{"compound": "Si(100)-(2×1), with one H on each dimer atom", "system": "band of the Si-H stretch of SiH bonded to three Si (one mode per cell) at the reacting site before the step Si-H* + AlMe3 → Si-AlMe2* + CH4, 1.2 nm² cell", "method": "rev-vdW-DF2", "remark": "not checked against measurements", "infrared intensity (per cell, field normal to the surface) [km/mol]": 17}
{"compound": "α-cristobalite SiO2(101) with 4.9 single silanols per nm²", "system": "band of the Si-O stretch of OH bonded to Ga and Si (mixed with the motion of the slab's own bonds; one mode per cell) at the reacting site after the step O-H* + GaMe3 → O-GaMe2* + CH4, 1.6 nm² cell", "method": "PBEsol", "remark": "not checked against measurements; the product may have lower forms; rough, from few k-points", "infrared intensity (per cell, summed over both in-plane directions) [km/mol]": 200}